{"formula": "non-crystalline In–Ga–Zn oxide with [In]:[Ga]:[Zn] = 3:1:2", "case": "In atom (neighbours O at 2.05, 2.14 and 2.15 Å; H at 1.80 and 2.18 Å; nearest metal Zn at 3.25 Å; 1.8 Å from the defect) at an O vacancy holding two H (charge 0; as two H on metals; the missing O was bonded to 2 In and 1 Ga; nearest metals In at 1.8 Å, Ga at 2.1 Å, In at 2.4 Å, Ga at 3.1 Å and Zn at 3.4 Å)", "xc": "r²SCAN", "remark": "not checked against measurements; a learned potential made the glass; includes a lasting rearrangement of the glass; with the core hole its sign may differ", "initial-state In 1s binding-energy shift (relative to its element's mean in the defect-free film) [eV]": 0.36, "initial-state In 1s binding-energy shift (relative to the same atom without the defect) [eV]": 0.22}
{"formula": "bixbyite In2O3", "case": "Ti at an interstitial site (Ti_i)", "xc": "HSE06", "remark": "this charge state isn't settled", "distance from the Ti atom to its nearest neighbour, O (charge +4) [Å]": 1.86, "distance from the Ti atom to its nearest neighbour, O (charge +3) [Å]": 1.95}
{"formula": "amorphous HfO2 with 6.7 OH/nm²", "case": "reaction C3H9Si* + H2O → C3H10OSi + H* at a full inhibitor layer of (diethylamino)trimethylsilane (bound by SiMe3(NEt2) + H* → SiC3H9* + C4H11N; 2.5 per nm²), 1.19 nm² cell", "xc": "rev-vdW-DF2//r2SCAN+rVV10", "remark": "r2SCAN+rVV10 missed its lab check on layers' densities and losses; one patch of a glass that a learned potential made", "activation barrier (from the adsorbed state) [eV]": 1.98, "transition-state energy (relative to the separated reactants) [eV]": 1.20, "reaction energy (from the separated reactants to the adsorbed products) [eV]": -0.35, "reaction energy (from the separated reactants to the separated products) [eV]": 0.38, "desorption energy of the gaseous product [eV]": 0.72}
{"formula": "C at an interstitial site near the interface between (11-20)-oriented 4H-SiC and its SiO2 overlayer", "case": "6.4 Å into the 4H-SiC from interface 1, bonded to 1 C + 2 Si at charge +2, bonded to 1 C + 3 Si at charge -2", "xc": "HISS", "remark": "one site in one model; the same calculation in HSE06 missed its lab check", "transition level above valence band of 4H-SiC (+2/+1) [eV]": 1.03, "transition level above valence band of 4H-SiC (+1/0) [eV]": 1.81, "transition level above valence band of 4H-SiC (0/-1) [eV]": 2.93, "transition level above valence band of 4H-SiC (-1/-2) [eV]": 3.24}
{"formula": "orthorhombic CoSb2", "case": "r2SCAN structure, axes c < a < b", "xc": "LAK + Boltzmann transport with a constant relaxation time", "remark": "the same calculation in r2SCAN missed its lab check on Hall coefficients for a constant mean free path; a component's sign depends on the scattering that is assumed; so anisotropic that a polycrystal's value can lie far from the mean", "ordinary weak-field Hall coefficient at 295 K (negative if electron-like) (field along a) [×10⁻¹⁰ m³/C]": -1.22, "ordinary weak-field Hall coefficient at 295 K (negative if electron-like) (field along b) [×10⁻¹⁰ m³/C]": -1.35, "ordinary weak-field Hall coefficient at 295 K (negative if electron-like) (field along c) [×10⁻¹⁰ m³/C]": 10.2, "ordinary weak-field Hall coefficient at 295 K (negative if electron-like) (averaged over directions) [×10⁻¹⁰ m³/C]": 2.55}
{"formula": "reaction 20 Mo(s) + Mo((CH3)3CN)2Cl2(g) → MoCl2(s) + 8 Mo2C(s) + 2 Mo2N(s) + 9 H2(g)", "xc": "rev-vdW-DF2", "remark": "this method missed its lab check, putting depositions too far uphill", "electronic reaction energy [eV]": -3.67, "reaction free energy with each gas at 1 bar (200 °C) [eV]": -10.05, "reaction free energy with each gas at 1 bar (300 °C) [eV]": -10.92, "reaction free energy with each gas at 1 bar (400 °C) [eV]": -11.83}
{"formula": "reduced-density amorphous InGaZnO4 (ρ = 5.24 g cm⁻³)", "case": "O atom (bonded to 1 In, 1 Ga and 1 Zn at 1.80 to 2.11 Å), defect-free, quenched sample 4", "xc": "LAK on r2SCAN geometries", "remark": "such values missed their lab check; a learned potential made the glass", "quadrupole coupling C_Q of ¹⁷O [MHz]": 4.31}
{"formula": "reaction of the HF2⁻ anion with SiH(GeH3)2–GeH3 (model compound for SiGe) that cleaves the Si–Ge linkage in water", "case": "3 further explicit waters, etchant at 1 mol/L, associative path", "xc": "ωB97M-V/SMD//B3LYP-D4", "remark": "this method missed its lab check", "Gibbs energy of the reactant complex relative to the separated reactants (25 °C) [kJ/mol]": 28.3, "Gibbs energy of the first transition state relative to the separated reactants (Si-F forms and 2 H transfers, 25 °C) [kJ/mol]": 72.6, "Gibbs energy of the first intermediate relative to the separated reactants (adduct, 25 °C) [kJ/mol]": 59.4, "Gibbs energy of the second intermediate relative to the separated reactants (with the bond broken and a new group on the center, 25 °C) [kJ/mol]": 81.1, "Gibbs energy of the third transition state relative to the separated reactants (Si-F forms and H transfer, 25 °C) [kJ/mol]": 87.2, "Gibbs energy of the third intermediate relative to the separated reactants (with the bond broken and a new group on the center, 25 °C) [kJ/mol]": 83.2}